crystal; symmetry; case; theory; unit-cell edge length a [Å]; unit-cell parameter b [Å]; unit cell dimension c [Å]; density [g/cc]; average nearest-neighbor distance [Å]; d_min(Te–first shell) [Å]
monoclinic AcLaTl2Te3Se; C2/m; -0.5% (001) biaxial strain; HSE06; 16.11; 9.297; 9.769; 6.748; 3.226; 3.236